First-principles data

DFT (LDA) predicts that Zn6S3TeSe2 (C2) has an average electron effective mass of 0.11 m_0.
DFT-HSE06 predicts that GaZnPO (Pca21) has an average electron effective mass of 0.19 m_0.
DFT-PBEsol predicts that Bi2TeO6 (Ccce) has an average electron effective mass of 0.53 m_0.
DFT-r2SCAN predicts that SrCd2S3 (Immm) has an average electron effective mass of 0.18 m_0.
r2SCAN+rVV10 predicts that HgMg2I4 (R-3m) has an average electron effective mass of 0.45 m_0.
DFT-r2SCAN predicts that Hf2TiSiC4 (P3m1) has an average electron effective mass of 0.53 m_0.
DFT (LDA) predicts that ordered Ga0.2Al0.8Sb (I-4) (remark: doubtful) has an average electron effective mass of 0.29 m_0.
optB88-vdW predicts that MgBaPH (P3m1) has an average electron effective mass of 0.38 m_0.
r2SCAN+D4 gives ordered Mg0.8Zn0.2Te (R3m) an average electron effective mass of 0.19 m_0.
DFT-HSE06 gives ZnSiAsSb (Cc) (remark: doubtful) an average electron effective mass of 0.20 m_0.
mTASK gives CrCu2S4 (P-42m) an average electron effective mass of 2.25 m_0.
DFT-HSE06 predicts that PbSn3Te4 (Cmmm) (remark: doubtful) has an average electron effective mass of 0.11 m_0.
DFT-PBEsol gives RbCsS (P42/mmc) an average electron effective mass of 0.34 m_0.
DFT-r2SCAN predicts that ordered Rb0.5Na0.5MgP (P4mm) has an average electron effective mass of 0.24 m_0.
DFT-PBEsol predicts that silver bismuth tungstate (AgBiW2O8) (P-1) has an average electron effective mass of 1.00 m_0.
r2SCAN+D3(BJ) gives K2CaGeO4 (I-4) an average electron effective mass of 0.44 m_0.
DFT-r2SCAN gives SnSrLa2O6 (R-3) an average electron effective mass of 0.52 m_0.
r2SCAN+D4 gives Cs2TeF4Cl2 (I4/mmm) (remark: doubtful) an average electron effective mass of 1.82 m_0.
DFT-PBEsol gives MgBaTe2 (Pnma) an average electron effective mass of 0.51 m_0.
DFT-r2SCAN gives Bi2Ga2Fr2O (C2/m) (remark: doubtful: the gap is so narrow that the bands may be inverted) an average electron effective mass of 0.18 m_0.
DFT-PBEsol gives Zr2HfO6 (Cm) an average electron effective mass of 1.13 m_0.
DFT-HSE06 gives SrBaAsBr (R3m) (remark: doubtful) an average electron effective mass of 0.27 m_0.
DFT-r2SCAN gives AlScIn2As4 (R3m) (remark: doubtful) an average electron effective mass of 0.43 m_0.
DFT-r2SCAN predicts that ordered RbBa0.5Sr0.5I3 (R3) has an average electron effective mass of 0.36 m_0.
DFT-PBEsol predicts that NaAgTe (Cmme) has an average electron effective mass of 0.39 m_0.
DFT-PBEsol predicts that Pb3MgS4 (R-3m) (remark: doubtful: the gap is so narrow that the bands may be inverted) has an average electron effective mass of 0.26 m_0.
mTASK predicts that SrTaNO2 (Ima2) has an average electron effective mass of 0.49 m_0.
DFT-r2SCAN gives PbSn3S8 (R-3) (remark: doubtful: the gap is so narrow that the bands may be inverted) an average electron effective mass of 0.62 m_0.
DFT-PBEsol gives barium digermanate (BaGe2O5) (P-1) an average electron effective mass of 0.32 m_0.
PBEsol+D3(BJ) gives ordered In0.5Ga0.25Al0.25Sb0.25P0.75 (P1) an average electron effective mass of 0.08 m_0.
DFT-PBEsol predicts that ordered Ag2ZnSiSe2.5S1.5 (P1) has an average electron effective mass of 0.14 m_0.
rMS-RPBEl predicts that In2Al5P7 (I-4m2) has an average electron effective mass of 0.38 m_0.